DFT results

formula & symmetry & theory & permittivity at 633 nm (ε1) & permittivity at 633 nm (ε2) \\
\hline
HfTiSnC & P-3m1, No. 164 & r²SCAN & 4.5 & 17 \\
SrRh4P2 & P4_2/mnm, No. 136 & r²SCAN & -6.3 & 30 \\
Th3P4-type La3S4 & - & r²SCAN & 4.8 & 2.3 \\
Hf3Se2 & I4/mmm & r²SCAN+rVV10 & 5.3 & 11 \\
FeRu4Ir4 & I4/mmm & r²SCAN & -25 & 46 \\
La2AuZn5 & Cmcm, No. 63 & r²SCAN & -7.2 & 17 \\
Rh4IrPd & P4/mmm, No. 123 & r²SCAN & -34 & 30 \\
Rb2CuTe2 & C2/m, No. 12 & r²SCAN+rVV10 & 2.1 & 0.26 \\
EuOI & P4/nmm, No. 129 & r²SCAN+rVV10 & 3.6 & 0.36 \\
Nd2MgCu2 & P4/mbm, No. 127 & r²SCAN & -5.9 & 14 \\
Y5Bi4P & I4/m & r²SCAN+rVV10 & 9.3 & 12 \\
YScNiRh & F-43m, No. 216 & r²SCAN & -2.2 & 9.8 \\
ScCuAl4 & Cmcm, No. 63 & r²SCAN & 1.1 & 33 \\
MgRh6Ge3P & P-6m2, No. 187 & r²SCAN & 5.5 & 19 \\
Nb3Se4 & P6_3/m, No. 176 & r²SCAN & 12 & 10 \\
Ti4InSbN2 & P-6m2, No. 187 & r²SCAN & -1.4 & 19 \\
ThAu & Cmcm & r²SCAN & -7.3 & 20 \\
La5Cu & P4/mmm, No. 123 & r²SCAN & -7.7 & 21 \\
ordered YIn0.75Ga0.25 & P4/mmm, No. 123 & r²SCAN & -3.0 & 27 \\
La2Mg3Co2Al & Cm, No. 8 & r²SCAN & 3.2 & 19 \\
CaLa4P5 & Immm, No. 71 & r²SCAN+rVV10 & 4.9 & 5.8 \\
Ni2PdSi4 & R-3m, No. 166 & r²SCAN & 3.8 & 16 \\
Hf2TiAuC & P4/mmm, No. 123 & r²SCAN & 8.5 & 17 \\
Zr4Ni2S & C2/m & r²SCAN & -1.9 & 19 \\